First-principles data

1. quartz (silicon dioxide) (P3$_2$21, trigonal), defect pair of a sulfur-for-oxygen substitution and a tin-for-silicon substitution (SO–SnSi), spin magnetic moments of 0 and 1 μB in charge states 0 and -1, respectively: DD-r2SCAN generalised configuration coordinate offset ΔQ between the 0 and -1 charge states 6.60 amu^½ Å, peak atomic displacement for the 0/-1 charge-state pair 0.80 Å
2. MnCl$_2$(10$\bar{1}$4) slab, reaction Mn* + 2 Cl* + CH3CN(g) → Mn vacancy + MnCl2(CH3CN)(g) at a top Mn atom (originally bonded to 5 Cl), 1.58 nm² slab cell: ωB97M-V//r2SCAN+rVV10 (remark: not checked against measurements) overall reaction energy, normalised to the number of atoms removed 2.21 eV